rev-vdW-DF2 run on solid W(C9H12)(CO)3 (C9H12 has SMILES [CH2-]CCC[c-]1cccc1), molecular crystal, space group P21/c, 4 formula units per primitive cell finished: d_avg(W–C) = 2.234 Å, shortest intermolecular H···H distance = 2.14 Å, shortest intermolecular O···H distance = 2.45 Å, shortest intermolecular C···H distance = 2.77 Å, shortest intermolecular W···O distance = 4.33 Å